Computed values

DFT (LDA) predicts that the (100) surface of VRh2Ga in I4/mmm (7.8 Å film) has a workfunction of 4.72 eV. N12 gives Te-site As (site 5 of 7) in Zr3HfSeTe7 in Pm, #6 (1 in 14) a mean density of states in a window of roughly ±0.4 eV centred on EF of 0.305 states/eV per atom. DFT-HSE06 predicts that a neutral Hf vacancy (next to 6 C) in Hf2Ta2C3N in Pmmm (32-atom cell) has a mean density of states in a window of roughly ±0.4 eV centred on EF of 0.161 states/eV per atom. DFT-PBEsol gives Mo-site Pb (15-fold site) in Ni3Mo4 in Cmmm, #65 (1 in 16) a mean density of states in a window of roughly ±0.4 eV centred on EF of 1.116 states/eV per atom. DFT-r2SCAN predicts that a neutral missing Mg atom (12-fold site) in Cu4Mg8Ca in C2/m, #12 (26-atom cell) has an average outward movement of the atoms coordinating the defect site of -0.047 Å and a maximum change in position of a host atom of 0.339 Å. DFT-r2SCAN predicts that a neutral missing Si atom (4-fold site) in SnPt4Ca2Si3 in P-4m2, #115 (30-atom cell, from the pure elements) has a ΔEf of 0.42 eV. GAM gives Fe-site Ru (next to 8 Fe) in CoFe6Mn in I4/mmm, #139 (1 in 24) a mean density of states in a window of roughly ±0.4 eV centred on EF of 0.883 states/eV per atom, a spin polarization P close to the Fermi level of -34.42 %, a total spin magnetic moment of the cell of 80.66 Bohr magnetons and a max. atomic spin moment ms of 2.930 Bohr magnetons. r2SCAN+D3(BJ) predicts that Sc3AgAl3Ge2 in P-62m has an E_form of -0.64 eV/atom. MS0 gives I substituting for Te (next to 5 Ba and 1 Ca) in Ba3CaTe4 in Cmmm (1 in 16) (remark: doubtful: it includes the strain energy of another functional's geometry) a substitutional energy of 0.59 eV. rMS-RPBEl predicts that HgCd3MgTe5 in Cm, #8 (remark: doubtful: it includes the strain energy of another functional's geometry) has an E_form of -0.50 eV/atom. HISS predicts that the (100) surface of In2GaAlTe4 in C2 (17.6 Å film) has a computed direct band gap of 1.508 eV. DFT-r2SCAN predicts that Sn4Ge3Si5 in P3m1, #156 has a length of lattice vector a of 4.151 Å and a c-axis length of 20.47 Å. DFT-r2SCAN predicts that a neutral missing Ta atom in Ta2O5 (tantalum(V) oxide) in Cmcm, #63 (42-atom cell) has an average outward movement of the atoms coordinating the defect site of -0.066 Å and a maximum change in position of a host atom of 1.419 Å. DFT-r2SCAN gives Mo-site Re in MoP (molybdenum monophosphide) in P3m1, #156 (1 in 18) a mean density of states in a window of roughly ±0.4 eV centred on EF of 0.373 states/eV per atom. TM gives the (110) surface plane of AgAuMg2 in Fm-3m, #225 (6.9 Å film) (remark: doubtful: it includes the strain energy of another functional's geometry) a surface energy γ of 1.12 J m⁻². DFT-r2SCAN predicts that Mn2TaTi3 in P4/mmm, #123 has a mean density of states in a window of roughly ±0.2 eV centred on EF of 0.995 states/eV per atom.